First-principles data

crystal, method, work of separation (WoS) [J m⁻²], shortest distance across the interface [Å], interface dipole potential [eV]
InGaP2 (100) [zincblende (110)] deposited on Bi2O2Se (103), r2SCAN+rVV10, 0.685, 1.65, 0.819